First-principles data

r²SCAN+rVV10 run on PdC10N2H10Cl4 (C2/m) finished: 2p-projected electron count per C site in the occupied bands = 2.6, occupied C 2p band center relative to the valence band maximum = -5.82 eV, 3p-projected electron count per Cl site in the occupied bands = 5.5, occupied Cl 3p band center relative to the valence band maximum = -2.06 eV
DFT-r2SCAN run on LiAcPt2In (I-4m2) finished: unscreened plasma frequency = 4.36 eV, RMS Fermi velocity = 6.83 ×10⁵ m/s, ρ·λ = 18.3 ×10⁻¹⁶ Ω m², minimum plasma energy ħω_p = 4.13 eV, highest plasma frequency ωp in any direction = 4.79 eV, resistivity × MFP along the best axis = 16.0 ×10⁻¹⁶ Ω m²
DFT-r2SCAN run on La4MgCo (F-43m) finished: unscreened Drude plasma frequency ħω_p = 1.34 eV, ħω of the lowest plasmon = 10.13 eV, localized surface plasmon resonance quality factor −ε1/ε2 at 633 nm = 0.48, solar energy absorption of an opaque layer = 33 %, visible light transmittance of a 10 nm film = 22 %, mean imaginary dielectric constant ε₂ due to interband transitions at wavelengths of 800 to 2500 nm = 60
DFT-r2SCAN run on ScZr2P2 (P4/mbm) (remark: metallic, and in good metals electrons carry most of the heat) finished: Pugh's ratio B/G = 1.43, P-wave velocity VP = 6.89 km s⁻¹, transverse elastic wave velocity vt = 4.14 km s⁻¹, average sound velocity = 4.58 km s⁻¹, Debye temperature (ΘD) = 521 K, κph,min = 1.2 W/mK
DFT-r2SCAN run on NdRuSi3 (I4mm), 99Ru Mössbauer spectrum finished: Ru IS vs. Ru metal = -0.14 mm/s, Ru Mössbauer quadrupole coupling constant e²qQ = -0.18 mm/s, electric field gradient (EFG) Vzz at ruthenium nuclei = -2.36 ×10²¹ V/m², η of the EFG at Ru = 0.00
DFT-r2SCAN run on Nb2Ni3Zn (Fmmm) finished: absorption cross section per unit volume of a small sphere in water from 400 to 700 nm = 9.4 μm²/μm³, absorption cross section per unit volume of a small sphere in water from 700 to 1350 nm = 4.4 μm²/μm³
DFT-HSE06 run on CsBSe3 (Cc) finished: computed electronic band gap = 2.64 eV
DFT-r2SCAN run on Ti3Cu4Zn2 (Cccm) finished: net magnetic moment μ = 0.00 Bohr magnetons per atom